First-principles data

Q: What does rev-vdW-DF2 give for orthorhombic BeGeF4 [Pnma]?
A: The density is 3.229 g cm⁻³, the average nearest-neighbor distance ⟨dNN⟩ is 1.619 Å, the unit cell dimension a is 9.277 Å, the unit cell dimension b is 5.207 Å, the c lattice constant is 6.713 Å and the ⟨dNN⟩ (Ge site, 4-fold coordination) is 2.058 Å.

Q: What does LDA give for an isolated sheet of NbZrS2Te2?
A: The DOS within ~0.2 eV of EF is 0.605 states/eV per atom.